Computed values

[HSE06 with spin–orbit coupling] interface of InAs with In0.75Al0.25As0.5625Sb0.4375, (001) orientation, at the in-plane lattice constant of InAs: electron barrier from the first layer into the second = 0.523 eV, hole barrier from the first layer into the second = -0.290 eV, calculated first layer's gap = 0.300 eV, calculated second layer's gap = 0.533 eV
[HSE06 with spin–orbit coupling] interface of InP with AlAs, (001) orientation, at the in-plane lattice constant of In0.0625Ga0.9375As: electron barrier from the first layer into the second = 0.314 eV, hole barrier from the first layer into the second = 0.235 eV, calculated first layer's gap = 1.42 eV, calculated second layer's gap = 1.97 eV
[HSE06 with spin–orbit coupling] Si0.03125Ge0.96875/Si0.25Ge0.75 on Ge(001): electron barrier from the first layer into the second = -0.0737 eV, hole barrier from the first layer into the second = 0.129 eV, calculated first layer's gap = 0.733 eV, calculated second layer's gap = 0.788 eV
[a dielectric-dependent hybrid with spin–orbit coupling] interface of Ca0.5Pb0.5Zr0.75Hf0.25O3 with PbTi0.25Zr0.75O3, (001) orientation, at the in-plane lattice constant of CaZrO3 (remark: this method failed a lab check: barrier for electrons): electron barrier from the first layer into the second = -1.66 eV
[HSE06 with spin–orbit coupling] Ge/Si0.0625Ge0.9375 on Si0.125Ge0.875(001): electron barrier from the first layer into the second = 0.00890 eV, hole barrier from the first layer into the second = 0.0669 eV, calculated first layer's gap = 0.707 eV, calculated second layer's gap = 0.783 eV
[HSE06 with spin–orbit coupling] Si/Si0.375Ge0.625 on Si(001): electron barrier from the first layer into the second = 0.226 eV, hole barrier from the first layer into the second = -0.656 eV, calculated first layer's gap = 1.12 eV, calculated second layer's gap = 0.693 eV
[HSE06 with spin–orbit coupling] interface of Ge with Ge0.53125Si0.46875, (001) orientation, at the in-plane lattice constant of Ge: electron barrier from the first layer into the second = -0.305 eV, hole barrier from the first layer into the second = 0.270 eV, calculated first layer's gap = 0.716 eV, calculated second layer's gap = 0.681 eV
[HSE06 with spin–orbit coupling] interface of GaAs with Ga0.875In0.125As, (001) orientation, at the in-plane lattice constant of GaAs: electron barrier from the first layer into the second = -0.151 eV, hole barrier from the first layer into the second = -0.0643 eV, calculated first layer's gap = 1.30 eV, calculated second layer's gap = 1.09 eV
[HSE06 with spin–orbit coupling] CdSe/Zn0.5625Cd0.25Mg0.1875Se0.8125Te0.1875 on Zn0.125Cd0.875Se(001): electron barrier from the first layer into the second = 0.626 eV, hole barrier from the first layer into the second = -0.191 eV, calculated first layer's gap = 1.37 eV, calculated second layer's gap = 1.81 eV
[HSE06 with spin–orbit coupling] Zn0.125Cd0.875Te/Hg0.3125Zn0.125Mg0.5625Te on Zn0.25Cd0.75Te(001): electron barrier from the first layer into the second = 0.114 eV, hole barrier from the first layer into the second = 0.189 eV, calculated first layer's gap = 1.30 eV, calculated second layer's gap = 1.61 eV
[a dielectric-dependent hybrid with spin–orbit coupling] interface of β-Ga1.25Al0.75O3 with β-AlGaO3, (010) orientation, at the in-plane lattice constant of β-Ga1.25Al0.75O3: electron barrier from the first layer into the second = 0.334 eV, calculated first layer's gap = 5.97 eV, calculated second layer's gap = 6.34 eV
[a dielectric-dependent hybrid with spin–orbit coupling] interface of SrHf0.75Zr0.25O3 with Sr0.5Pb0.5Hf0.25Ti0.75O3, (001) orientation, at the in-plane lattice constant of PbHf0.25Ti0.75O3 (remark: this method failed a lab check: barrier for electrons): electron barrier from the first layer into the second = -2.08 eV
[a dielectric-dependent hybrid with spin–orbit coupling] interface of BaZrO3 with BaSn0.25Zr0.75O3, (001) orientation, at the in-plane lattice constant of BaZr0.5Sn0.5O3 (remark: this method failed a lab check: barrier for electrons): electron barrier from the first layer into the second = 0.242 eV
[HSE06 with spin–orbit coupling] interface of Ge0.3125Si0.6875 with Ge0.125Si0.875, (001) orientation, at the in-plane lattice constant of Si: electron barrier from the first layer into the second = -0.0682 eV, hole barrier from the first layer into the second = 0.194 eV, calculated first layer's gap = 0.896 eV, calculated second layer's gap = 1.02 eV
[HSE06 with spin–orbit coupling] interface of Ge0.125Si0.875 with Ge0.84375Si0.15625, (001) orientation, at the in-plane lattice constant of Si0.3125Ge0.6875: electron barrier from the first layer into the second = 0.643 eV, hole barrier from the first layer into the second = -0.464 eV, calculated first layer's gap = 0.706 eV, calculated second layer's gap = 0.884 eV
[HSE06 with spin–orbit coupling] interface of In0.3125Al0.3125Ga0.375As0.4375Sb0.5625 with Al0.125In0.875As, (001) orientation, at the in-plane lattice constant of InAs: electron barrier from the first layer into the second = -0.621 eV, hole barrier from the first layer into the second = 0.312 eV, calculated first layer's gap = 0.796 eV, calculated second layer's gap = 0.487 eV
[HSE06 with spin–orbit coupling] AlAs0.5P0.5/In0.0625Ga0.9375As0.5P0.5 on AlAs0.5P0.5(001): electron barrier from the first layer into the second = 0.406 eV, hole barrier from the first layer into the second = -0.596 eV, calculated first layer's gap = 2.06 eV, calculated second layer's gap = 1.87 eV
[HSE06 with spin–orbit coupling] interface of Ge0.03125Si0.96875 with Ge0.84375Si0.15625, (001) orientation, at the in-plane lattice constant of Si: electron barrier from the first layer into the second = 0.306 eV, hole barrier from the first layer into the second = -0.851 eV, calculated first layer's gap = 1.10 eV, calculated second layer's gap = 0.552 eV
[HSE06 with spin–orbit coupling] interface of InP with GaSb0.5P0.5, (001) orientation, at the in-plane lattice constant of InP: electron barrier from the first layer into the second = 0.392 eV, hole barrier from the first layer into the second = -0.709 eV, calculated first layer's gap = 1.38 eV, calculated second layer's gap = 1.07 eV
[HSE06 with spin–orbit coupling] interface of Al0.625In0.375As with Al0.0625In0.9375As, (001) orientation, at the in-plane lattice constant of GaP0.375Sb0.625: electron barrier from the first layer into the second = -0.789 eV, hole barrier from the first layer into the second = -0.410 eV, calculated first layer's gap = 1.67 eV, calculated second layer's gap = 0.468 eV
[HSE06 with spin–orbit coupling] interface of InSb0.5As0.5 with Ga0.25In0.75Sb, (001) orientation, at the in-plane lattice constant of In0.75Al0.25Sb (remark: a layer has next to no gap): electron barrier from the first layer into the second = 0.315 eV, hole barrier from the first layer into the second = -0.153 eV, calculated first layer's gap = -0.106 eV, calculated second layer's gap = 0.0557 eV
[a dielectric-dependent hybrid with spin–orbit coupling] interface of β-Ga1.75Al0.25O3 with β-AlGaO3, (001) orientation, at the in-plane lattice constant of β-Ga2O3: electron barrier from the first layer into the second = 0.720 eV, calculated first layer's gap = 5.23 eV, calculated second layer's gap = 6.04 eV
[a dielectric-dependent hybrid with spin–orbit coupling] interface of β-Ga0.75Al1.25O3 with β-Ga1.75In0.25O3, (010) orientation, at the in-plane lattice constant of β-Ga2O3: electron barrier from the first layer into the second = -1.49 eV, calculated first layer's gap = 6.37 eV, calculated second layer's gap = 4.85 eV
[HSE06 with spin–orbit coupling] interface of AlSb with Hg0.1875Zn0.8125Se0.25Te0.75, (110) orientation, at the in-plane lattice constant of AlSb (remark: this method failed a lab check: barrier for electrons): electron barrier from the first layer into the second = -0.701 eV
[HSE06 with spin–orbit coupling] interface of GaSb with In0.375Al0.625As0.6875Sb0.3125, (001) orientation, at the in-plane lattice constant of In0.375Al0.625As0.6875Sb0.3125: electron barrier from the first layer into the second = -0.140 eV, hole barrier from the first layer into the second = 0.754 eV, calculated first layer's gap = 0.695 eV, calculated second layer's gap = 1.31 eV
[HSE06 with spin–orbit coupling] GaAs/In0.3125Al0.25Ga0.4375As0.1875P0.8125 on GaAs(001): electron barrier from the first layer into the second = 0.278 eV, hole barrier from the first layer into the second = 0.476 eV, calculated first layer's gap = 1.30 eV, calculated second layer's gap = 2.06 eV
[HSE06 with spin–orbit coupling] interface of Ga0.8125In0.1875As with In0.0625Al0.1875Ga0.75As0.8125Sb0.1875, (001) orientation, at the in-plane lattice constant of GaAs: electron barrier from the first layer into the second = 0.312 eV, hole barrier from the first layer into the second = -0.154 eV, calculated first layer's gap = 1.03 eV, calculated second layer's gap = 1.19 eV
[HSE06 with spin–orbit coupling] interface of In0.5Al0.5As0.3125P0.6875 with In0.1875Al0.0625Ga0.75As, (110) orientation, at the in-plane lattice constant of GaAs: electron barrier from the first layer into the second = -0.201 eV, hole barrier from the first layer into the second = -0.532 eV, calculated first layer's gap = 1.88 eV, calculated second layer's gap = 1.15 eV
[HSE06 with spin–orbit coupling] interface of Ga0.4375Al0.5625N with Al0.875In0.125N, (0001) orientation, at the in-plane lattice constant of Al0.875In0.125N: electron barrier from the first layer into the second = -0.0549 eV, calculated first layer's gap = 4.36 eV, calculated second layer's gap = 4.40 eV
[HSE06 with spin–orbit coupling] AlAs0.75P0.25/In0.125Al0.625Ga0.25P on GaAs(001): electron barrier from the first layer into the second = -0.0715 eV, hole barrier from the first layer into the second = 0.0520 eV, calculated first layer's gap = 1.94 eV, calculated second layer's gap = 1.92 eV
[HSE06 with spin–orbit coupling] interface of In0.5625Al0.125Ga0.3125Sb with Ga0.125In0.875As, (001) orientation, at the in-plane lattice constant of InAs0.8125Sb0.1875: electron barrier from the first layer into the second = -0.859 eV, hole barrier from the first layer into the second = 0.533 eV, calculated first layer's gap = 0.438 eV, calculated second layer's gap = 0.112 eV
[HSE06 with spin–orbit coupling] interface of In0.1875Al0.125Ga0.6875As with Al0.5Ga0.5As0.9375Sb0.0625, (001) orientation, at the in-plane lattice constant of GaAs: electron barrier from the first layer into the second = 0.408 eV, hole barrier from the first layer into the second = 0.156 eV, calculated first layer's gap = 1.23 eV, calculated second layer's gap = 1.79 eV